Computed values

With r²SCAN+rVV10, we obtain for La6Sb5Se (C2/m) a volume per atom of 34 Å³ per atom.

With r2SCAN, we obtain for La2CuInS5 (Pnma) a volume per atom of 22 Å³ per atom.

Calculations on ordered Ta2.5Nb0.5Mn2 (P4/mmm) with r2SCAN yield a volume per atom of 15 Å³ per atom.

Calculations on Y3Pd12Ag (P4/mmm) with r2SCAN yield a volume per atom of 17 Å³ per atom.